Calculated properties

According to rVV10, trigonal Te<sub>4</sub>As<sub>3</sub>PI<sub>4</sub> (P3m1) (+2.4% [1-100] uniaxial strain, lateral dimensions fixed) has an E(ε) − E(0) of 3.629 meV/atom and a σ (uniaxial, tension positive) of 1.454 GPa.
According to DFT-r2SCAN, tetragonal Fr<sub>2</sub>GeCl<sub>4</sub> (I4/mmm) (remark: without LO-TO splitting) has an ω<sub>max</sub>(Γ) of 184 cm^-1.